Simulation summary

Al3 As2 In1 P2 [Cm, no. 8], O substitutional on P (OP) (next to 3 Al and 1 In), site fraction 1/8; HSE06; calculated widest gap near the Fermi level 0.598 eV; calculated gap between filled and empty levels 0.598 eV; net spin moment of the cell 1 μB; largest spin moment on one atom 0.164 μB
In3 Se1 [R-3m, no. 166]; r2SCAN+rVV10; density of states within about 0.4 eV of the Fermi level 0.361 states/eV per atom